Simulation summary

Task: estimate the r²SCAN + spin-orbit coupling result for C19H14N2O4 [#2].
Answer: r2SCAN gap with SOC 1.52 eV

Task: estimate the DFT (r2SCAN) result for ScZr2NbZn8 [#160].
Answer: bulk modulus K 115 GPa